Compound & Symmetry & Theory & Remark & ΔE$_{f}$ [eV atom⁻¹] & measured \\
\hline
Mg$_{2}$CdSnO$_{4}$ & P4mm, tetragonal & MACE-MPA-0 (machine-learned potential) & - & -1.8 & - \\
YSc$_{2}$AlN$_{4}$ & I4/mmm, tetragonal & r²SCAN & - & -1.8 & - \\
BiTaSe$_{4}$ & P$\bar{6}$m2, hexagonal & SCAN & doubtful: it includes the strain energy of another functional's geometry & -0.3 & - \\
Al$_{2}$ScLuO$_{6}$ & P3m1, trigonal & GGA-PBE & - & -3.1 & - \\
Ca$_{2}$H$_{3}$NO$_{6}$ & P$\bar{6}$2m, hexagonal & LDA & doubtful: it includes the strain energy of another functional's geometry & -1.9 & - \\
Sc$_{2}$GaAlN$_{4}$ & Cm, monoclinic & GGA-PBE & - & -1.2 & - \\
α-quartz SiO2 & P3221 & rVV10 & - & -2.9 & formation enthalpy -910 kJ/mol, or -3.14 eV/atom (α quartz, 298 K) \\
ZrW$_{2}$S$_{6}$ & P$\bar{3}$m1, trigonal & PBE+rVV10L & doubtful: it includes the strain energy of another functional's geometry & -0.9 & - \\
CuPbBi$_{2}$ & P4/mmm, tetragonal & GGA-PBEsol & - & 0.1 & - \\
GaAlO$_{3}$ & Cm, monoclinic & GGA-PBE & - & -2.4 & - \\
SnReS$_{2}$Se$_{2}$ & P$\bar{6}$m2, hexagonal & r²SCAN & doubtful: it includes the strain energy of another functional's geometry & -0.1 & - \\
BiAlO$_{3}$ & R32, rhombohedral & GGA-PBE & - & -1.8 & - \\
NaLi$_{2}$F$_{3}$ & P2$_{1}$/m, monoclinic & PW91 & doubtful: it includes the strain energy of another functional's geometry & -2.8 & - \\
WTiCSi & R3m, rhombohedral & r²SCAN & - & -0.3 & - \\
L12 Pt$_{3}$In & Pm$\bar{3}$m, cubic & r²SCAN & - & -0.4 & - \\
RuCoCdAl & P4mm & GGA-PBE & - & -0.1 & - \\